DFT results

In2AlAs3 (space group Pm) was studied in r²SCAN, where its length of lattice vector a equals 7.303 Å, its b lattice parameter equals 4.213 Å and its cell length c equals 10.31 Å.